## FeCuAl (P4/nmm), spins up-up-down-down
GGA-PBEsol results
remark: doubtful
relative energy ΔE (FM start = 0): 134.1 meV per Fe atom